Crystal, Symmetry, experimental value, Theory, Result
Ca₂Hf₅O₁₂, P-1, -, r2SCAN, crystal density 8.16 g/cm^3; E_hull (compound itself excluded from the hull) 36 meV/atom; crystal binding energy relative to isolated atoms 7.38 eV/atom
BiBrTe, P3m1, smallest direct gap 0.59 eV (absorption edge), PBE, theoretical minimum vertical gap between the valence and conduction bands 1.46 eV